Simulation summary

crystal & symmetry & case & functional & remark & E_surf [J/m²] \\
\hline
Ca1 Ge2 La1 Pd4 & P-6m2, hexagonal & (11-20) slab, 10.9 Å thick film & vdW-DF3-opt1 & doubtful: it includes the strain energy of another functional's geometry & 1.23 \\
Al1 In2 N4 Sc1 & I-4, tetragonal & (1 0 0) slab, 4.8 Å thick film & GGA-PBEsol & - & 2.05 \\
Ca1 Sn1 Zn1 & F-43m, cubic & (1 1 0) slab, 9.3 Å thick film & PET-MAD-S 1.6 (machine-learned potential) & - & 0.85 \\
Ge2 Ni3 Zr1 & P63/mmc, hexagonal & (10-10) slab, 6.8 Å thick film & r2SCAN+rVV10 & doubtful: it includes the strain energy of another functional's geometry & 2.25 \\
Al5 Hf1 Rh6 & Cmmm, orthorhombic & (0 1 0) slab, 18.9 Å thick film & HSE & doubtful: it includes the strain energy of another functional's geometry & 1.90 \\
BaIrGaO6 & P312 & (11-20) surface, 10.4 Å film & r²SCAN & - & 0.61 \\
Mg2CdSe3 & Cc & (010) surface, 6.3 Å film & GGA-PBEsol & - & 0.46 \\
Cu6 Ta1 Ti2 & P6/mmm, hexagonal & (10-10) slab, 12.6 Å thick film & r²SCAN & - & 2.39 \\